DFT results

[DFT-r2SCAN] PdZn3 (space group I4/mmm): mass density = 9.05 g/cm3, energy relative to competing phases = -11 meV/atom, cohesive energy (E_coh) = 2.50 eV atom⁻¹, electronic density of states at the Fermi level N(EF) = 0.20 per eV per atom
[r²SCAN+rVV10] Al2TeSe2 (space group Cc): net magnetic moment μ = 0.0 μB per atom